Calculated properties

[r²SCAN] GaB2N2P in I-4m2, -1.5% biaxial strain in the (110) plane: volume = 9 Å³/atom
[SevenNet-l3i5+D3(BJ) (machine-learned potential)] K4InI3Br2 in No. 12, +1% [010] uniaxial strain: volume = 40 Å³/atom
[r²SCAN] MgIrGa in No. 107, +2% equibiaxial strain in (001), other strain components zero: lowest optical phonon at the zone centre (negative if imaginary) = 153.2 cm⁻¹
[SG4] GaAl3P2Bi2 in No. 160 (remark: without LO-TO splitting): top optical phonon = 417 cm-1
[LDA] B3 magnesium telluride: mean electronic relative permittivity = 5.652, long-wavelength refractive index (mean over directions) = 2.377, birefringence (extraordinary less ordinary index) = 0.000
[r²SCAN] Au2InGaO4 in No. 187: density = 9.992 g/cm³, mean distance to the nearest neighbour = 2.069 Å, lattice constant a = 3.153 Å, lattice constant c = 24.81 Å, mean distance from the Au site to its 2 nearest neighbours = 2.069 Å
[MACE-MPA-0 (machine-learned potential)] MgCd3Se2S2 in Cmm2: volume = 27 Å³/atom
[r²SCAN] AlB2-type calcium disilicide, at p = 2.5 GPa: change in volume = -3.504 %
[HSE06] TiRu3 in No. 194: density of states within about 0.2 eV of the Fermi level = 0.916 states/eV per atom
[HSE06] A15 V3Ge in Pm-3n, -1.5% uniaxial strain along [001], other dimensions held: lowest optical phonon at the zone centre (negative if imaginary) = 110.8 cm⁻¹
[r²SCAN] HfZrRuZn in No. 139, in the HfNbRuZn lattice (remark: without LO-TO splitting): top optical phonon = 254 cm-1
[mBEEF] KInS in No. 11: hole mass (harmonic mean over directions) = 0.810 m_e